Simulation summary

crystal; case; method; remark; Hf 4f7/2 binding energy shift relative to the substrate peak [eV]; ΔBE_initial(Hf 4f7/2) vs. substrate peak [eV]; Hf 4f7/2 final-state shift vs. the substrate line [eV]
bare monoclinic HfO2(-111); "surface Hf atom (bonded to 6 O, and to N of the adsorbate; 1.1 Å below the adsorbate-free surface's top heavy atom) beside intact adsorbed NH3, coverage 0.76 per nm²"; r2SCAN ΔSCF on r2SCAN+rVV10 geometries; "its lab check passed, but had no case like this; less sure for a transition metal in a compound"; 0.24; 0.14; 0.10